Calculated properties

## ZrIrBi (F-43m, no. 216)
r2SCAN+D4 results
V/N: 22.1 Å³ per atom